DFT results

r²SCAN gives Ca2AgGa6 (space group C2/m) an elastic constant C46 of -1.8 GPa.
r²SCAN predicts that the La-Zn-Al compound La₂Zn₂Al₃ (space group C2/m) has an elastic constant C46 of -10.5 GPa.